Simulation summary

When an O atom (neighbours Ga at 1.85 Å (which has 4 O), Ga at 1.86 Å (5 O), Zn at 2.00 Å (4 O); 1.65 Å from the defect) at an O vacancy (charge +2; the missing O was bonded to 2 Ga and 1 Zn; nearest metals Zn at 1.8 Å, Ga at 2.0 Å, Ga at 2.4 Å, Ga at 3.0 Å and Zn at 3.2 Å) in amorphous gallium-zinc oxide (1:1 Ga:Zn) is calculated with r²SCAN (remark: such values missed their lab check; a learned potential made the glass), the ¹⁷O QCC (C_Q) is 5.99 MHz and the EFG tensor asymmetry is 0.58. We ran r2SCAN+rVV10 on a C atom (bonded to 2 H and 2 C) of intact adsorbed CpH on adsorbate-free Mo(110) (at a coverage of 0.89/nm²) and found that its minimum C–H bond length is 1.10 Å, its longest C-H bond distance is 1.11 Å, its r(C-C) is 1.52 Å and its height along the surface normal, measured from the adsorbate-free slab's topmost heavy atom is 2.6 Å. When a surface As atom (bonded to 3 Ga, and to Ti of the adsorbate; 0.2 Å below the adsorbate-free surface's top heavy atom) beside intact adsorbed Ti(NMe2)4 on bare GaAs(110) (coverage 0.74 per nm²) is calculated with r2SCAN on r2SCAN+rVV10 geometries, the As Bader charge (ground state) is -0.86 e and the Bader charge on core-ionised As, counting the hole's positive charge is -0.85 e. When the recoil ejection of NH3 from the surface of AlN(0001), with NH2 on three in four of the top Al atoms and NH3 on the rest (kick along the outward normal to the group NH3 as a whole, which has 1 N-Al bond to the surface and whose N lies 0.61 Å below the highest atom, 1.00 nm² cell at 0 K) is calculated with r2SCAN+rVV10 on r2SCAN geometries (remark: not checked against measurements), the energy required to fully detach neutral NH3 without re-optimisation of either fragment is 2.65 eV. When the NiSi(010) surface step SiF3N(CH3)2(ad) → SiF2N(CH3)2(ad) + F(ad) (Ni/Si-terminated, cell edges b < a < c) is calculated with harmonic transition-state theory on r2SCAN+rVV10//rev-vdW-DF2 (remark: the same calculation in rev-vdW-DF2 missed its lab check on barriers), the lg(k_fwd/s⁻¹) at 200 °C is 7.7, the lg(k_fwd/s⁻¹) at 300 °C is 8.4, the lg(k_fwd/s⁻¹) at 400 °C is 8.9, the 300 °C reverse rate constant per site at unit coverages, log10(k/s⁻¹) is -1.9 and the reactive sticking coefficient at 300 °C (log10) is -2.8. When the reactant complex of the gas-phase protolysis Cu(iPr-amd) + CH3CH(CH3)OH → Cu(CH3CH(CH3)O) + HiPr-amd (singlet; HiPr-amd: N,N'-diisopropylacetamidine, iPr-amd: N,N'-diisopropylacetamidinate) is calculated with ωB97X-D3(BJ), the entropy change from the isolated reactants at 298 K and 1 bar is -188.3 J/(mol K) and the sum of Hirshfeld charges on the atoms of the first reactant is 0.03 e. When Li on the Ga site neighboring a Li interstitial in wurtzite GaN (space group P6_3mc, hexagonal) (lowest-energy configuration for each charge state) is calculated with HSE (remark: not checked against measurements), the relaxation volume in charge state 0 is 5.7 Å³, the rate of change of formation energy with (001) in-plane biaxial tensile strain at charge 0 is -150 meV/%, the rate of change of the formation energy with uniaxial-stress tensile strain along [100], q = 0, lowest value over orientations is -59 meV/% and the strain derivative of the defect formation energy for uniaxial stress along [100] (tensile strain positive), charge state 0, maximum over defect orientations is -34 meV/%. When an S atom (in a molecule with no bond to the surface; bonded to H and C) of intact adsorbed PhSH on H_fcc/Ru(0001) at θ_H = 1 (at a coverage of 0.99/nm²) is calculated with r2SCAN on r2SCAN+rVV10 geometries (remark: a charge-transfer final state, so the main line may lie higher), the Bader charge on core-ionised S, counting the hole's positive charge is -0.05 e and the ΔN_Bader of the adsorbate (core-hole state minus ground state, overestimates charge transfer) is 0.43. When adsorbed SiCl3 on the Ni-terminated δ-phase Ni2Si(100) slab (lattice parameters b < a < c) with a preadsorbed O coverage of 7.6 nm⁻² (1.05 nm² surface supercell) is calculated with r2SCAN+rVV10//rev-vdW-DF2 (remark: the same calculation in rev-vdW-DF2 missed its lab check on clean surfaces; the surface itself rearranges; the layer rearranges into a higher form than its reference, and a lower one may exist; the layer has a lower arrangement that the search missed; may include a further rebuilding of the surface), the formation energy (gas-phase references: HCl, SiH4, H2) is -4.04 eV and the E_ads − E_ads(clean surface), positive if weaker is 0.19 eV. When gaseous ZrCl(NH2)2 (name: diamidochlorozirconium) is calculated with G0W0@ωB97X-D3(BJ)//ωB97X-D3(BJ) (remark: not checked against measurements), the binding energy of occupied level 7, counted from the highest, with levels of like energy grouped is 13.5 eV, the binding energy of occupied level 8, counted from the highest, with levels of like energy grouped is 16.4 eV, the binding energy of occupied level 9, counted from the highest, with levels of like energy grouped is 23.8 eV, the binding energy of occupied level 10, counted from the highest, with levels of like energy grouped is 25.9 eV, the binding energy of occupied level 11, counted from the highest, with levels of like energy grouped is 36.5 eV and the binding energy of occupied level 12, counted from the highest, with levels of like energy grouped is 37.0 eV. When C on O's site next to Zr on Hf's site in monoclinic HfO2 (space group P21/c) (charge +3, spin 1/2, on the O site with 3 Hf at a mean 2.08 Å, about C1 symmetry, nucleus: O with 4 Hf at 2.12 to 2.28 Å, 2.52 Å from the atom with the most spin) is calculated with PBEsol on HSE06 geometries, the ¹⁷O hyperfine coupling (Axx + Ayy + Azz)/3 is -11.6 MHz, the anisotropic ¹⁷O hyperfine coupling constant b (A∥ = a + 2b) is -3.46 MHz, the ¹⁷O CQ is -1.00 MHz and the net unpaired spin inside the atomic Voronoi polyhedron is 0.027 electrons. We ran HSE06-D3(BJ)//r2SCAN+rVV10 with a CCSD(T) cluster correction on the etch step (*Si)2(*SiH)Si(NH2) + HF(g) + HF(g) → (*Si)2(*SiH)SiF + HF(g) + NH3(g) (HF replacing NH2, with a second HF as the proton's relay) on Si(100)-(2×1), with one NH2 and one H on each dimer, and every NH2 on the same side of the row (1.18 nm² cell) (remark: r2SCAN+rVV10 missed its lab check on barriers; a higher saddle may lie on the way; the saddle covers only a later part of the step; the saddle covers only part of the step) and found that its backward activation energy Ea,b (adsorbed products as reference) is 0.28 eV. We ran r²SCAN on Ni on the Si site at the (113) twin boundary in C54 TiSi2 (on the Si site 0.4 Å from the boundary plane, 1 solute atom per 0.72 nm², a < b < c setting) (remark: not checked against measurements; the solute relaxes over 1 Å off that site) and found that its energy of the segregated solute minus that of the solute on a substitutional site in bulk TiSi2 is -1.81 eV. We ran r2SCAN+rVV10 on a parallel bilayer of CdI2-type ZnBr2 on ZrSe2 in AbC BcA stacking (sites lettered from the bottom, anions in capitals, strained to a common lattice) (remark: not checked against measurements; rough, as the fitted sliding curve is poor) and found that its in-plane rigid-layer mode frequency is 12.2 cm^-1. When a shorted capacitor of polar (Pca21) Hf0.5Zr0.5O2 (001) between Mo(110) electrodes (8 cation planes thick, ordered alloy, bcc Mo strained to fit the film, abrupt single-domain model, polarization counted from cubic fluorite, with 1/2 F added for each outermost cation at its top interface, at the top electrode) is calculated with PBEsol on r2SCAN+rVV10 geometries (remark: the same calculation in r2SCAN+rVV10 missed its lab check; includes any change in the interface's bonding), the switching-induced shift of the electron injection barrier (P away from minus toward the electrode) is -0.47 eV. We ran r²SCAN on AlN (wurtzite), Fe content 8.33% of cation sites (fully relaxed, single Al44Fe4N48 SQS, single domain) (remark: the same calculation in r2SCAN+rVV10 missed its lab check) and found that its piezoelectric charge constant d33 is 5.0 pm/V, its piezoelectric charge constant d31 is -2.1 pm/V, its piezoelectric charge constant d15 is -2.3 pm/V and its effective piezoelectric coefficient d33,f of a clamped film along c is 3.79 pm/V.